Computed values

When a sheet of TiS2 (titanium(IV) sulfide) is calculated with LDA, the work function is 5.91 eV.

We ran BLYP+D3(BJ) on a sheet of ordered Sn0.5Ge0.5Bi2Se4 (strained +4% along both in-plane axes) (remark: doubtful) and found that its work function is 5.57 eV.

We ran r²SCAN on a sheet of tungsten molybdenum rhenium sulfide WMo2ReS8 (uniaxially strained by +2% along a shortest lattice vector) and found that its work function is 4.28 eV.

We ran optB86b-vdW on a sheet of ReMoTe4 and found that its work function is 4.53 eV.

We ran WC on a sheet of TiCl3 (titanium(III) chloride) (uniaxial Δa/a0 = +4% at fixed transverse dimensions, with a the shortest lattice vector) and found that its work function is 5.10 eV.

We ran SOGGA on a sheet of GeSeTe (remark: doubtful) and found that its work function is 4.97 eV.

When a sheet of Mo3S4Se2 is calculated with r²SCAN, the work function is 5.45 eV.

When a sheet of molybdenum rhenium sulfide MoReS4 (strained +1.5% along both in-plane axes) is calculated with r²SCAN, the work function is 4.43 eV.

We ran rev-vdW-DF2 on a sheet of ordered HfSe0.75Te1.25 and found that its work function is 4.91 eV.

We ran GGA-PBEsol on a sheet of TaSSe (uniaxial Δa/a0 = +3% at fixed transverse dimensions, with a the shortest lattice vector) (remark: doubtful) and found that its work function is 5.80 eV.

We ran r²SCAN on a sheet of TaS2 (tantalum(IV) sulfide) and found that its work function is 5.10 eV.

We ran HSE on a sheet of ordered NbS1.5Te0.5 (uniaxially strained by +0.8% along a shortest lattice vector) (remark: doubtful) and found that its work function is 6.02 eV.

We ran GGA-PBEsol on a sheet of NbS2 (niobium disulphide) and found that its work function is 5.33 eV.

When a sheet of GeInGaTe4 is calculated with HSE (remark: doubtful: this k-mesh is coarse for a metal), the work function is 5.37 eV.

We ran r2SCAN+rVV10 on a sheet of InC12 (remark: doubtful) and found that its work function is 3.54 eV.

We ran GGA-PBEsol on a sheet of ordered W0.5Mo0.5Te2 and found that its work function is 4.47 eV.